formula; space group; case; functional; mean transverse strain [%]
trigonal TiSnTaS6; P3m1; under uniaxial strain of -0.5% in the [11-20] direction; r2SCAN+D3(BJ); 0.111
tetragonal Sc5Ag4Zn; P4/mmm; under uniaxial strain of -4.5% in the [110] direction; r2SCAN meta-GGA; 1.532
tetragonal RhCo3Al4; P4/mmm; under uniaxial strain of +1.5% in the [001] direction; r2SCAN meta-GGA; -0.410
tetragonal Sr2Zn3Ga4Pb; P-4m2; under uniaxial strain of -0.8% in the [110] direction; r2SCAN meta-GGA; 0.176
Mg2Ni3Si Laves phase; -; under uniaxial strain of -3% in the [0001] direction; r2SCAN meta-GGA; 0.821
hexagonal Sc3CoGa3Ge2; P-62m; under uniaxial strain of -0.75% in the [1-100] direction; r2SCAN meta-GGA; 0.177
Sr6IrO; P-31m; -0.8% uniaxial strain along [0001]; r2SCAN meta-GGA; 0.130
hexagonal CsZnP; P-6m2; under uniaxial strain of -2.4% in the [1-100] direction; HSE06 hybrid DFT; 0.473
trigonal Ti3VS3Se5; P3m1; under uniaxial strain of -1.5% in the [1-100] direction; rev-vdW-DF2; 0.415
rhombohedral Mg2HfGeO6; R3; under uniaxial strain of +2.4% in the [0001] direction; HSE06 hybrid DFT; -0.404
Ti2GaN; P63/mmc; +1.6% uniaxial strain along [1-100]; r2SCAN meta-GGA; -0.352
trigonal Nb2Mo2CN3; P3m1; under uniaxial strain of +1.2% in the [0001] direction; r2SCAN meta-GGA; -0.318
tetragonal Nb4W5; I4/mmm; under uniaxial strain of +3.6% in the [110] direction; r2SCAN meta-GGA; -1.154
La2STeH2; P-3m1; +3% uniaxial strain along [1-100]; HSE06 hybrid DFT; -0.651
trigonal Ru5RhPt2; P3m1; under uniaxial strain of +1.5% in the [11-20] direction; r2SCAN meta-GGA; -0.422
hexagonal BaPt3Cu2; P6/mmm; under uniaxial strain of +1.2% in the [0001] direction; r2SCAN meta-GGA; -0.345